Simulation summary

Q: What does HSE06 hybrid DFT give for a C vacancy near the interface of SiO2 on 4H-SiC(1-100) (3.8 Å into the 4H-SiC from interface 2, at a site bonded to 4 Si) (remark: one site in one model; this method missed its lab check; includes rebonding)?
A: The E_opt(0 → -1) above EV of 4H-SiC is 3.27 eV, the relaxation energy after the vertical transition from charge 0 to -1 is 0.57 eV, the E_opt(-1 → 0) above EV of 4H-SiC is 2.03 eV, the relaxation energy after the vertical transition from charge -1 to 0 is 0.66 eV and the offset ΔQ of the potential energy minima in the configuration coordinate diagram, 0/-1 is 5.7 amu^½ Å.